[r2SCAN molecular dynamics] Si(111) surface capped with one H per outermost atom and then modified by adding HF at an areal density of 1.7 nm⁻², recoil ejection of Si(SiH)F2 from the surface, one run with Si(SiH)F2 recoiling as a unit at an initial 24.88 eV along the outward normal, bound to the surface by 3 Si–Si bonds, its Si starting 2.98 Å below the uppermost atom, 1.15 nm² supercell at 0 K: m(Si(SiH)F2) within the atomic spheres at t = 63.56 fs = 0.21 Bohr magnetons, m(Si(SiH)F2) within the atomic spheres at t = 74.91 fs = 0.22 Bohr magnetons